Computed values

When a surface O atom (bonded to 3 Zr, and to Al of the adsorbate; 0.8 Å below the adsorbate-free surface's top heavy atom) beside intact adsorbed AlCl3 on hydroxylated m-ZrO2(-111) slab with 4.5 bridge-bonded OH per nm² of surface (coverage 0.75 per nm²) is calculated with r2SCAN+rVV10 (remark: a bond of the surface opens), the O-Zr bond length (min) is 2.24 Å, the longest O–Zr bond is 2.37 Å and the d(O–Al_ads) is 1.91 Å.